Si: the Si(001) surface with 4 N and 2 H added, structure 2dc0de was studied in r2SCAN, where its E − E_start equals -6.65 eV.